Computed values

Calculations on an O vacancy decorated with two H atoms in amorphous InGaZnO4 quenched at 3 K/ps (average over sites) with HSE06 (relaxed in HSE06) + transition-state theory with r2SCAN prefactors (remark: a learned potential made the glass; not checked against measurements; in r2SCAN it would probably ionise first at some sites) yield a log10 of the lowest-barrier hop's rate per second (charge 0, H moves among the metals, at 100 °C) of 3.2, a log10 of the lowest-barrier hop's rate per second (charge 0, H moves among the metals, at 250 °C) of 6.1 and a log10 of the lowest-barrier hop's rate per second (charge 0, H moves among the metals, at 400 °C) of 7.7.

With r2SCAN+rVV10, we obtain for the reaction O-H* + MoCl5 → O-MoCl4* + HCl on methyl-functionalized amorphous SiO2 (model of SiOCH) with 2.8 Si-CH3/nm² and 1.4 OH/nm² (simulation cell cross-section 1.45 nm²) (remark: not checked against measurements; one patch of a glass that a learned potential made; the slab may have a lower form) a reaction energy (from the separated reactants to the adsorbed products) of -0.62 eV, a reaction energy (from the separated reactants to the separated products) of -0.33 eV and a desorption energy of the gaseous product of 0.28 eV.